First-principles data

Formula  Space group  System  Theory  Remark  Result
OH-terminated amorphous Al2O3 (7.2 OH nm⁻²)  -  reaction C4H10O3P* + H2 → BuPO3H2 + H* at a full inhibitor layer of butylphosphonic acid (bound by BuPO3H2 + OH* → PC4H10O3* + H2O; 5.4 per nm²), 1.11 nm² surface unit cell, gas-phase pressure of 10 Pa  transition-state theory on ωB97M-V//r²SCAN+rVV10  r2SCAN+rVV10 missed its lab check on layers' densities and losses; one patch of a glass that a learned potential made; other bonds change too; the reference surface relaxed to a lower form; the slab has a lower form  Ea,des of the gaseous product at 250 °C (Arrhenius) 1.15 eV; log10 of the desorption rate constant of the gaseous product in s⁻¹ at 250 °C 11.2
Cl_S in free-standing monolayer 1T-HfS2  -  -  HSE06  depends on the cell's size; a lower bound, as the guest's own compounds aren't counted; not checked against measurements  ΔEf, neutral charge state, Hf-rich, Cl supplied by Cl2 gas -2.48 eV; ΔEf, neutral charge state, S-rich, Cl supplied by Cl2 gas 0.18 eV
Pd3In  Pm-3m  r2SCAN-optimized geometry  HSE06  -  specific Sharvin conductance, (001) plane 0.664 ×10¹⁵ S/m²; specific Sharvin conductance, (110) plane 0.673 ×10¹⁵ S/m²; specific Sharvin conductance, (111) plane 0.667 ×10¹⁵ S/m²
amorphous multicomponent oxide with In, Ga and Zn cations in a mole ratio of 3:1:1  -  In atom (with a share of the trapped electrons; neighbours O at 2.08, 2.11 and 2.14 Å; nearest metal In at 2.76 Å; 1.56 Å from the defect) at an O vacancy holding one H (charge -1; as H on metal; the missing O was bonded to 2 In and 1 Zn; nearest metals In at 1.6 Å, In at 2.1 Å, In at 2.2 Å, Zn at 2.6 Å and Zn at 3.1 Å)  r²SCAN ΔSCF  not checked against measurements; a learned potential made the glass; it may ionize in a larger cell; metals trap two of the electrons, and in HSE06 such forms are almost never as stable as charge +1; without the cell's charged background, about 0.2 eV higher per unit of positive charge  In 3d core-level binding energy shift relative to the In average in the defect-free film -0.60 eV
Σ5 (310)[001] symmetric tilt grain boundary in C11b WSi2  -  -  RPBE  not checked against measurements  work of separation, W_sep 3.36 J m-2
clean NiAl(110)  -  C atom (in C4H10Ga; bonded to 3 H and C; one of 2 alike) of reacted GaEt3 (split into C4H10Ga (on Al and Ni) and C2H5 (on Al and Ni)), coverage 1.08 × 10¹⁴ cm⁻²  PBEsol ΔSCF on r²SCAN+rVV10 geometries  its lab check passed, but had no case like this; other products may be lower  C 1s core-electron binding energy (CEBE) from EF on a scale anchored to one measured line 284.56 eV
SiH2I* on Si-terminated TiSi2(021) (C49 phase, cell with a < c < b)  -  -  rev-vdW-DF2  -  adsorbate net charge from Bader charge analysis -0.25 e; adsorption-induced work function change at a coverage of one adsorbate per 1.36 nm² -0.09 eV; highest harmonic wavenumber of the adsorbate 2158 cm-1
surface reaction C2H2_ads → CHC_ads + H_ads on Rh(111) with 4.0 × 10¹⁴ cm⁻² of preadsorbed CH3C  -  surface cell area 1.01 nm²  harmonic transition-state theory on RPBE//rev-vdW-DF2  -  decadic logarithm of the forward rate coefficient in s⁻¹ at 200 °C 4.1; decadic logarithm of the forward rate coefficient in s⁻¹ at 300 °C 5.8; decadic logarithm of the forward rate coefficient in s⁻¹ at 400 °C 7.0; common logarithm of the rate constant of the back reaction in s⁻¹ per site, at 300 °C and unit coverages 7.4